Computed values

With DFT-r2SCAN, we obtain for Ag at the Σ19 (331)[1-10] symmetric tilt grain boundary in fcc Cu (GB solute coverage = 0.9 atoms nm⁻²) (remark: this method missed its lab check) a ΔE_seg of the lowest-energy segregation site vs. the most stable bulk Cu site (negative = favourable) of -0.34 eV.